First-principles data

Within r2SCAN+rVV10//rev-vdW-DF2, N(CH$_{3}$)$_{2}$* + SiI* formation from SiIN(CH$_{3}$)$_{2}$* on the (210) plane of TiSi with a terminating Si layer (unit cell edges b < c < a) (remark: the same calculation in rev-vdW-DF2 missed its lab check) is found to have an intrinsic activation energy of the surface step, from the adsorbed reactant of 1.04 eV.